Al2TiS4 (space group P31m, no. 157) by r2SCAN+rVV10 → computed minimum vertical gap between the valence and conduction bands 0.40 eV
ScTi4P5 (space group R-3m, no. 166) by r2SCAN+rVV10 → formation energy from the elements -1.38 eV/atom
fluorite-type CoSi2 (space group Fm-3m, no. 225) by DFT (r2SCAN) → G-modulus 80 GPa, tensile modulus 212 GPa; vs experiment: Young's modulus = 160 GPa
LaInGa2O6 (space group C2/c, no. 15) by r2SCAN+rVV10 → formation energy from the elements -2.53 eV/atom
ZnSnSb2 (space group R3m), temperature: 300, doping: 20 by scattering in proportion to the density of states in r2SCAN with spin-orbit coupling → Seebeck coefficient at room temperature and an electron concentration of 10²⁰ cm⁻³ with a scattering rate proportional to the density of states -28 μV K⁻¹, thermopower at p = 10²⁰ cm⁻³ and T = 300 K with a scattering rate proportional to the density of states -15 μV K⁻¹
SrO2 (space group P-6m2, no. 187) by DFT (r2SCAN) → net magnetization 0.00 Bohr magnetons per atom
MnCrBO4 (space group Pnma, no. 62) by r2SCAN+U → atomic volume 9.3 Å^3/atom
ZnNi2ZrO5 (space group Cmcm) by r2SCAN+U → highest magnetic moment on any atom 1.65 μ_B, μ_0M_s 0.00 T, energy by which FM order is favored over the best competing order -36 meV per magnetic atom